Simulation summary

Compound & Symmetry & System & Theory & Calculated E_g [eV] \\
\hline
Ba2SrS3 & P-3m1 & (10-10) surface, 11.4 Å film & SCAN & 1.7 \\
NiAu2In & - & (100)-cut slab, film thickness ca. 8 Å, Miller indices {110} in the underlying tetragonal lattice, Sn substitution at the outermost In positions & HSEsol & 0.0 \\
LiCa2NTe & No. 12 & - & AM05 & 0.4 \\
Cd2Zn3S5 & Cm & (010) surface, 3.9 Å film & HSE06 & 3.5 \\